Computed values

| Compound | Space group | Method | Interband ε2 (0.5 eV) | Interband ε2 (0.75 eV) | Interband ε2 (1 eV) | Interband ε2 (1.25 eV) | Interband ε2 (1.5 eV) | Interband ε2 (2 eV) |
|---|---|---|---|---|---|---|---|---|
| Ru6TiSc5 | Cmmm | r²SCAN | 26 | 14 | 5.3 | 3.0 | 6.1 | 13 |